DFT results

crystal  space group  case  method  remark  result  measured
Ag2HgSnTeS3  Cm  holes  HSE06 with spin–orbit coupling  -  highest power factor over relaxation time (300 K) 15 ×10¹⁰ W/(m K² s); highest power factor over relaxation time (600 K) 32 ×10¹⁰ W/(m K² s); highest power factor over relaxation time (900 K) 45 ×10¹⁰ W/(m K² s)  -
B1 P1 Se4  I222, No. 23  -  r²SCAN+rVV10  without LO-TO splitting  top optical phonon 648 cm-1  -
Cu6 S8 Sn1 W1  F-43m, No. 216  -  DFT-r2SCAN  -  mean on site force constant (Cu) 76 N/m; mean on site force constant (Sn) 208 N/m; mean on site force constant (W) 470 N/m; mean on site force constant (S) 161 N/m  -
chalcopyrite CuAlS2  I-42d, No. 122  CB electrons  HSE06 with spin–orbit coupling  -  Seebeck coefficient at 900 K (doping 1e+18 per cm³) -625 μV/K; Seebeck coefficient at 900 K (doping 1e+19 per cm³) -428 μV/K; Seebeck coefficient at 900 K (doping 1e+20 per cm³) -242 μV/K; Seebeck coefficient at 900 K (doping 1e+21 per cm³) -95 μV/K  -
Ag2 Ba1 S4 Sn1  I222, No. 23  -  DFT-r2SCAN  -  band edge's slope at 300 K (valence edge at a fixed lattice) -0.14 meV/K; band edge's zero point shift (valence edge at a fixed lattice) 27 meV; band edge's shift at 300 K (valence edge at a fixed lattice) -16 meV  -
Ag1 Sn1 Tb1  P6_3mc, No. 186  -  DFT-r2SCAN  -  highest phonon energy 21 meV  -
C3 Ga1 Ta4  P6_3/mmc, No. 194  -  DFT-r2SCAN  -  plasma energy 4.0 eV; root mean square Fermi speed 0.52 ×10⁶ m/s; coupling weighted logarithmic mean phonon energy 23 meV; coupling weighted root mean square phonon energy 40 meV; lambda times mean square phonon energy 740 meV²; phonon energy below which half of lambda lies 18 meV  -
Ga1 In1 Mg1 Se4  I-4, No. 82  -  r²SCAN and r²SCAN+rVV10  -  largest Pockels coefficient 3.99 pm/V; largest n3r 55.9 pm/V; largest n3r over the permittivity along the field 6.43 pm/V  -
Cl18 Nb6 Tl2 V1  R-3, No. 148  at 300 kelvin  r²SCAN+U  -  cubic forces at classical thermal displacements percent of harmonic 15; four phonon percent of heat carrying phonons scattering 17; tunnelling percent of conductivity 43  -
monoclinic FeAsO4  P21/c  -  r²SCAN+U  -  nearest neighbours (As–O) 1.67 Å; nearest neighbours (Fe–O) 1.88 Å  -
monoclinic NiP2  -  at 300 kelvin  DFT-r2SCAN  -  median speed (heat carriers along the best direction) 3.5 km/s; median lifetime (heat carriers along the best direction) 20 ps  -
cubic perovskite KMnF3  -  -  r²SCAN+U  -  energy above hull 0.0 meV/atom; density 3.39 g/cm³  density = 3.395 g/cm³ (perovskite, pycnometry)
Ag2 O7 P2  C2/c, No. 15  -  DFT-r2SCAN  -  calculated band gap 0.59 eV  -
Ba2 In1 S5 Sb1  Cmc2_1, No. 36  -  r²SCAN+rVV10  -  spontaneous polarisation 27.4 μC/cm²; switching barrier upper bound 103 meV/atom; polar well depth upper bound 103 meV/atom; ideal switching field upper bound 51.1 MV/cm; non-polar reference's energy above the crystal 103 meV/atom  -
Ag3 N5 O6  Cmc2_1, No. 36  CB electrons  HSE06 with spin–orbit coupling  -  highest power factor over relaxation time (300 K) 18 ×10¹⁰ W/(m K² s); highest power factor over relaxation time (600 K) 30 ×10¹⁰ W/(m K² s); highest power factor over relaxation time (900 K) 34 ×10¹⁰ W/(m K² s)  -
Eu1 O4 Sb1  P2_1/c, No. 14  at 300 kelvin  DFT-r2SCAN  -  lattice thermal conductivity 5.6 W/(m K); isotopically pure lattice thermal conductivity 5.7 W/(m K); lattice thermal conductivity in 100 nm grains 3.6 W/(m K); lattice thermal diffusivity 2.3 mm²/s; isochoric heat capacity 2.47 MJ/(m³ K); heat capacity weighted anharmonic linewidth percent of frequency 1.6  -